{"formula": "cubic In2O3", "case": "O_i, charge +1, C1 symmetry", "xc": "HSE06 at r²SCAN's lattice", "bond length O-O (at the defect) [Å]": 1.311}
{"formula": "monoclinic HfO2", "sg": "P2_1/c", "case": "O_i-O_i pair, charge +1, at a 3-fold site of O, C1 symmetry", "xc": "RPBE at r²SCAN's lattice", "bond length O-O (the shortest at the defect) [Å]": 1.423, "bond length O-O (the 2nd shortest at the defect) [Å]": 1.496}